{"compound": "intermetallic Ti2Rh", "space_group": "I4/mmm", "system": "Ti-site K, 1 in 18", "method": "DFT (r2SCAN)", "lattice constant a [Å]": 3.079, "lattice constant c [Å]": 9.894, "mean distance from the doped site to its 14 nearest neighbours [Å]": 3.005, "change in volume per atom [%]": 2.848}
{"compound": "copper aluminum selenide CuAl2Se4", "space_group": "P-42m", "method": "DFT (r2SCAN)", "lattice constant a [Å]": 5.295, "lattice constant c [Å]": 5.839}
{"compound": "stannite copper zinc germanium sulfide", "system": "Zn-site Au, 1 in 5", "method": "DFT (r2SCAN)", "lattice constant a [Å]": 5.313, "lattice constant c [Å]": 10.57, "mean distance from the doped site to its 4 nearest neighbours [Å]": 2.468, "change in volume per atom [%]": 0.762}
{"compound": "NaCl-type gallium telluride", "system": "Ga-site Ni, 1 in 16", "method": "DFT (r2SCAN)", "lattice constant a [Å]": 5.821, "mean distance from the doped site to its 6 nearest neighbours [Å]": 2.747, "change in volume per atom [%]": -2.232}
{"compound": "Mn2Ir2Co2GaSi", "space_group": "P-4m2", "system": "Sn substituting for Ga, 1 in 4", "method": "DFT (r2SCAN)", "lattice constant a [Å]": 4.148, "lattice constant c [Å]": 5.959, "mean distance from the doped site to its 8 nearest neighbours [Å]": 2.637, "change in volume per atom [%]": 1.844}
{"compound": "intermetallic Ag3ZnIn3", "space_group": "P63/mmc", "system": "Zn-site Li, 1 in 4", "method": "DFT (r2SCAN)", "remark": "doubtful: the k-mesh, or the interpolation on it, may be too coarse", "lattice constant a [Å]": 8.526, "lattice constant c [Å]": 4.516, "mean distance from the doped site to its 9 nearest neighbours [Å]": 2.785}
{"compound": "gallium aluminum nitride Ga2Al5N7", "space_group": "C2/m", "system": "N-site O (next to 5 Al and 1 Ga), 14.3% O", "method": "DFT (r2SCAN)", "lattice constant a [Å]": 9.412, "lattice constant b [Å]": 4.057, "lattice constant c [Å]": 6.646, "mean distance from the doped site to its 6 nearest neighbours [Å]": 2.150, "change in volume per atom [%]": 4.861}
{"compound": "copper gallium silicide Cu7GaSi2", "space_group": "I4/mmm", "system": "Ga-site Li, 1 in 5", "method": "DFT (r2SCAN)", "lattice constant a [Å]": 3.979, "lattice constant c [Å]": 16.55, "mean distance from the doped site to its 12 nearest neighbours [Å]": 2.651, "change in volume per atom [%]": -0.185}